DFT results

Hg$_2$Cd$_2$SSe$_3$ (R3m) by Stillinger-Weber (force field) => V/N 27.2 A^3/atom
Co$_2$YAs$_2$ (I4/mmm) by r2SCAN => V/N 15.7 A^3/atom
CoSn (C2/m) by MACE-MPA-0 (machine-learned potential) => V/N 16.4 A^3/atom
WMoP2Sb2 (Cm), -1.2% biaxial strain in the (001) plane by MACE-MPA-0 (machine-learned potential) => V/N 17.6 A^3/atom